Mg2STe [R3m] by PET-OMat-S (machine-learned potential) => enthalpy of formation -1.1 eV atom⁻¹
monoclinic HfSSe$_{3}$Sn [Cm, monoclinic] by PET-OMat-S+D3(BJ) (machine-learned potential) => enthalpy of formation -0.9 eV atom⁻¹
Y10ZnIn [I4/mmm] by DFT-r2SCAN => enthalpy of formation -0.1 eV atom⁻¹
AgInS2 [R-3m] by DFT-PBEsol => enthalpy of formation -0.4 eV atom⁻¹
monoclinic Pt$_{2}$S$_{3}$Se$_{3}$Ta [Cm, monoclinic] by mBEEF (remark: doubtful: it includes the strain energy of another functional's geometry) => enthalpy of formation -0.5 eV atom⁻¹
trigonal CsNaSb$_{2}$Zn$_{2}$ [P$\bar{3}$m1, trigonal] by vdW-DF3-opt2 => enthalpy of formation -0.4 eV atom⁻¹
hexagonal SnV [P6/mmm, hexagonal] by TPSS => enthalpy of formation -0.1 eV atom⁻¹
orthorhombic AgK$_{2}$Sb [Cmcm, orthorhombic] by MACE-MPA-0 (machine-learned potential) => enthalpy of formation -0.4 eV atom⁻¹